Q: What does DFT-LDA give for In8Al2P6Sb3As (Pm)?
A: The mean interatomic distance between arsenic and its 4 nearest neighbouring atoms is 2.550 Å and the mean interatomic distance between antimony and its 4 nearest neighbouring atoms is 2.714 Å.

Q: What does DFT-LDA give for Al₃AsP₂ (P3m1)?
A: The computed widest band gap in the vicinity of the Fermi level is 1.246 eV and the computed electronic gap between occupied and empty levels is 1.246 eV.

Task: estimate the GGA-PBE result for the (001) CdSb-type zinc monoarsenide surface (11.5 Å film).
Answer: VBM depth below vacuum 4.69 eV

Task: estimate the r²SCAN result for a neutral O vacancy (site 6 of 6) in SnSiGeO6 (P1) (27-atom cell) (remark: doubtful: the result may have an error that comes from the set-up or the analysis).
Answer: average outward displacement of the defect's nearest neighbors -0.188 Å

Task: estimate the HSE06+D3(BJ)-ATM result for a neutral V-on-W antisite in W2TiVO8 (Immm) (36-atom cell) (remark: not the ground state).
Answer: total spin moment ms of the cell 9.999 μ_B and largest local spin magnetic moment μ_spin 1.602 μ_B

Task: estimate the PET-MAD-S 1.6 (machine-learned potential) result for the (101̄0) TaW₂ surface (P3̄m1) (15.8 Å film).
Answer: surface energy σ 3.52 J/m^2

Q: What does GGA-PBEsol give for Ge substituting for Sb in PdSb2 (Pa-3) (12.5% Ge)?
A: The average DOS within approximately ±0.4 eV of the Fermi level is 0.399 states/eV per atom.

Q: What does GGA-PBE give for the (0001) corundum-type diindium trioxide surface (R3̄c) (9.7 Å film)?
A: The computed VBM–CBM gap is 1.48 eV.
In experiments on bulk In2O3 (corundum (α), R-3c), the optical gap is 3.7 eV.